DFT results

α-cristobalite SiO2(101) with 4.9 Cl per nm², reaction aniline → NHPh* + H* (by N-H scission, opening one of the surface's Si-O bonds), 1.63 nm² cell
functional: HSE06-D3(BJ)//r²SCAN+rVV10
remark: not checked against measurements
energy change of reaction from isolated reactants to adsorbed products: 0.68 eV

elementary step CHC* + O* → C2* + OH* on Pt(111)
functional: optB88-vdW//rev-vdW-DF2
remark: not checked against measurements
reaction energy E$_{rxn}$, non-interacting separate adsorbates: 0.88 eV

H transfer from adsorbed CH$_{3}$OH to adsorbed acac, giving Hacac* + CH$_{3}$O*, on Mo(321), Hacac: acetylacetone (enol), acac: acetylacetonate
functional: RPBE//rev-vdW-DF2
remark: not checked against measurements
reaction energy E$_{rxn}$, non-interacting separate adsorbates: -0.68 eV

reaction SiH4* + Cl* → SiH3* + HCl* on Si-terminated C54-TiSi2(111) precovered with 10.3 Cl per nm², 1.36 nm² cell
functional: r²SCAN+rVV10//rev-vdW-DF2
remark: not checked against measurements; the surface itself rearranges; the layer rearranges into a lower form than its reference; an adsorbed state may be short-lived; the layer has a lower arrangement that the search missed; may include a further rebuilding of the surface
reaction energy E$_{rxn}$, non-interacting separate adsorbates: 0.98 eV

reaction IrO(cod)* → IrO* + cod* on Ir(111), cod: 1,5-cyclooctadiene
functional: rev-vdW-DF2
remark: this method puts whole depositions too far uphill
reaction energy E$_{rxn}$, non-interacting separate adsorbates: 0.11 eV

*CH$_{4}$ → *CH$_{3}$ + *H on CHC*-precovered Rh(111), 4.0 CHC* nm⁻², 1.01 nm² cell
functional: r²SCAN+rVV10//rev-vdW-DF2
remark: not checked against measurements; the surface itself rearranges; the layer rearranges into a lower form than its reference; the slab's lower magnetic state isn't used
reaction energy E$_{rxn}$, non-interacting separate adsorbates: 0.08 eV

elementary step H* + Ta(CH$_{3}$CH(CH$_{2}$)CH$_{3}$)F$_{4}$* → CH$_{3}$CH(CH$_{3}$)CH$_{3}$* + TaF$_{4}$* on Al$_{3}$Ta(110) (Al termination)
functional: r²SCAN+rVV10//rev-vdW-DF2
remark: this method puts whole depositions too far uphill
reaction energy E$_{rxn}$, non-interacting separate adsorbates: -0.62 eV

clean Ru(0001), reaction Ru(tmm)(CO)3 → Ru(tmm)(CO)3* (between the inhibitors; Ru(tmm)(CO)3 = tricarbonyl(trimethylenemethane)ruthenium) at a full inhibitor layer of acetylacetone (enol) (bound by Hacac → C5H7O2* + ½ H2; 2.5 per nm²), less one molecule per cell,, 1.57 nm² cell
functional: optB88-vdW//r²SCAN+rVV10
remark: not checked against measurements
energy change of reaction from isolated reactants to adsorbed products: -2.12 eV

amorphous Si$_{3}$N$_{4}$ film surface with NH$_{2}$ and NH site densities of 4.3 and 4.3 nm⁻², respectively, reaction [C2H3O2]* + MoO2(acac)2 → acac* + [C2H3O2]MoO2(acac) (MoO2(acac)2 = bis(acetylacetonato)dioxomolybdenum) at a full inhibitor layer of acetic acid (bound by AcOH + NH2* → C2H3O2* + NH3; 4.3 per nm²), 1.16 nm² cell
functional: optB88-vdW//r²SCAN+rVV10
remark: not checked against measurements; its edge-sharing tetrahedra may be unusually reactive; one patch of a glass that a learned potential made; the slab has a lower form
energy change of reaction from isolated reactants to adsorbed products: 0.92 eV
overall energy change of reaction from isolated reactants to isolated products: 0.69 eV

dissociation of adsorbed C2 into 2 C adatoms on Al/Rh-terminated RhAl(110)
functional: rev-vdW-DF2
remark: not checked against measurements
reaction energy E$_{rxn}$, non-interacting separate adsorbates: 1.93 eV

Ti(N(CH$_{3}$)$_{2}$)(NH$_{2}$)(ad) → Ti(NH$_{2}$)(ad) + N(CH$_{3}$)$_{2}$(ad) on TiN(100) (N/Ti termination)
functional: r²SCAN+rVV10//rev-vdW-DF2
remark: this method puts whole depositions too far uphill
reaction energy E$_{rxn}$, non-interacting separate adsorbates: 1.68 eV

reaction Zn(N(CH3)2)(C2H5)* → Zn(N(CH3)2)* + C2H5* on W(110)
functional: optB88-vdW//rev-vdW-DF2
remark: this method puts whole depositions too far uphill
reaction energy E$_{rxn}$, non-interacting separate adsorbates: -0.57 eV